At the PBE level, Sm2Fe15In2 (space group R-3m) shows a formation energy of 0.07 eV atom⁻¹.
According to PBE, Bi4SbO4Br (space group C2/m) has a density of states within about 0.2 eV of the Fermi energy of 0.079 states/eV per atom.